formula, space group, case, functional, remark, result
diamond cubic Si, Fd-3m, "interstitial Re, charge -1, spin 1, about Td symmetry, nucleus: Si with 4 Si at 2.35 to 2.36 Å, 5.94 Å from the atom with the most spin, mean of 12 alike", HSE06, sensitive to the k-mesh, site spin magnetisation (Voronoi-cell integration) 0.012 electrons; net s-electron spin within the atom's projector augmented-wave sphere 0.002 electrons; p-orbital spin population in the atom's PAW sphere 0.002 electrons; integrated d spin density inside the atomic PAW sphere 0.001 electrons
monoclinic HfO2, P21/c, "F on O's site next to N on O's site, charge +1, spin 1/2, on the O site with 3 Hf at a mean 2.08 Å and the O site with 3 Hf at a mean 2.08 Å, about C1 symmetry, nucleus: Hf with 6 O at 2.04 to 2.23 Å and 1 N at 2.12 Å, 2.12 Å from the atom with the most spin", r2SCAN on HSE06 geometries, this charge is never the stable one, site spin magnetisation (Voronoi-cell integration) -0.006 electrons
β-Si₃N₄, "P6₃/m, no. 176", "gold substituting for silicon (Au(Si)), charge +1, spin 1, about C1 symmetry, nucleus: Si with 4 N at 1.69 to 1.77 Å, 3.3 Å from the atom with the most spin", PBEsol on HSE06 geometries, -, site spin magnetisation (Voronoi-cell integration) 0.012 electrons
alpha-quartz SiO₂, "P3₂21, no. 154", "boron substituting for silicon (B(Si)), charge 0, spin 1/2, about C1 symmetry, nucleus: Si with 4 O at 1.61 Å, 4.14 Å from the atom with the most spin", r2SCAN on HSE06 geometries, -, site spin magnetisation (Voronoi-cell integration) 0.001 electrons
C, "Fd3̄m, no. 227", "arsenic-vacancy complex (As(C)–Vac(C)), charge 0, spin 1/2, about C2h symmetry, nucleus: C with 4 C at 1.54 to 1.56 Å, 1.54 Å from the atom with the most spin, mean of 4 alike", r2SCAN on HSE06 geometries, -, site spin magnetisation (Voronoi-cell integration) 0.000 electrons
zinc blende SiGe, -, "silicon vacancy defect neighboring the hydrogen interstitial (Vac(Si)–Hᵢ), an ordered alloy, charge -2, spin 1/2, about Cs symmetry, nucleus: Si with 4 Ge at 2.40 Å, 6.22 Å from the atom with the most spin, mean of 2 alike", DD-PBE0 on HSE06 geometries, -, site spin magnetisation (Voronoi-cell integration) 0.009 electrons
InGaZnO4, P2/m, "Fe on Ga's site, Ga and Zn ordered in rows, charge +1, spin 2, about Cs symmetry, nucleus: Fe with 5 O at 1.81 to 1.98 Å, part of the defect and with the most spin", r2SCAN on HSE06 geometries, -, site spin magnetisation (Voronoi-cell integration) 3.383 electrons
4H-SiC, P63mc, "O on C's site next to a vacancy of Si, 4H polytype, charge 0, spin 1, on the hexagonal site of C and the quasi-cubic site of Si, about Cs symmetry, nucleus: Si with 4 C at 1.84 to 1.90 Å, 1.84 Å from the atom with the most spin, mean of 2 alike", DD-PBE0 on HSE06 geometries, -, site spin magnetisation (Voronoi-cell integration) 0.017 electrons